{"compound": "Cr2HfVN4 (chromium hafnium vanadium nitride)", "space_group": "R3m, rhombohedral", "system": "(11-20)-oriented surface, 6.0 Å thick film", "method": "r²SCAN", "remark": "doubtful", "largest spin moment on one atom [μB]": 3.108}
{"compound": "NiV2O6", "space_group": "Amm2", "system": "(010) surface, 10.7 Å film", "method": "HSEsol", "largest spin moment on one atom [μB]": 1.715}